Calculated properties

Calculations on H adsorbed on clean Nb(110), coverage 4.3 nm⁻² (in-plane supercell area: 0.92 nm2) with r2SCAN+rVV10 (remark: from a provisional projection) yield a mean H-Nb ICOHP for added H bonded to 3 Nb of -1.66 eV and a mean ICOBI per H–Nb bond, added H with 3 Nb neighbours of 0.25.